Computed values

Crystal  Symmetry  Method  Electron-phonon resistivity at 300 K along the direction of highest conductivity [uOhm cm]
rock-salt TiN  #225  r²SCAN  16.33